* HfSnO₄ (Cmmm, no. 65): LDA calculated energy gap 2.08 eV
* CdBe₂N₂ (P3̄m1, no. 164), on the lattice of MgBe2N2: GW (G0W0 from LDA) calculated energy gap 4.23 eV
* ordered W₀.₅Mo₀.₅O₃ (Cmmm, no. 65): r²SCAN calculated energy gap 0.53 eV
* GaAlNP (Pm, no. 6), +4.5% shear strain between [010] and [100]: PBE calculated energy gap 0.00 eV